DFT results

formula & symmetry & method & result \\
\hline
SnICl & #29 & r2SCAN+rVV10 & minimum optical phonon frequency at q = 0 30 cm^-1; highest zone-centre phonon wavenumber with the longitudinal-optical (LO) correction 258 cm^-1; minimum eigenvalue of the static dielectric tensor 14.21 \\
K2BeZnAs2 & Pmmn & r2SCAN+rVV10 & minimum optical phonon frequency at q = 0 56 cm^-1; highest zone-centre phonon wavenumber with the longitudinal-optical (LO) correction 565 cm^-1 \\
Th$_{2}$AsO$_{5}$F & #2 & r2SCAN+D4 & minimum optical phonon frequency at q = 0 65 cm^-1; highest zone-centre phonon wavenumber with the longitudinal-optical (LO) correction 778 cm^-1; minimum eigenvalue of the static dielectric tensor 7.03 \\
lead tin fluoride (Pb$_{2}$SnF$_{6}$) & #11 & r2SCAN+rVV10 & minimum optical phonon frequency at q = 0 18 cm^-1; highest zone-centre phonon wavenumber with the longitudinal-optical (LO) correction 450 cm^-1 \\
calcium palladium hydride (CaPdH$_{2}$) & #123 & PBEsol & minimum optical phonon frequency at q = 0 156 cm^-1; frequency of the highest optical mode at q = 0 neglecting LO–TO splitting 1194 cm^-1; frequency of H vibrating in phase with its periodic images 934 cm^-1 \\
K3Be2F7 & P21/c & r2SCAN+rVV10 & minimum optical phonon frequency at q = 0 50 cm^-1; highest zone-centre phonon wavenumber with the longitudinal-optical (LO) correction 963 cm^-1 \\
lithium bismuth chloride (LiBiCl$_{4}$) & #2 & r2SCAN+rVV10 & minimum optical phonon frequency at q = 0 35 cm^-1; highest zone-centre phonon wavenumber with the longitudinal-optical (LO) correction 318 cm^-1; mean wavenumber of the polar vibrational modes 69 cm^-1 \\
Lu2Te3 & Fddd & r2SCAN+rVV10 & minimum optical phonon frequency at q = 0 34 cm^-1; highest zone-centre phonon wavenumber with the longitudinal-optical (LO) correction 171 cm^-1 \\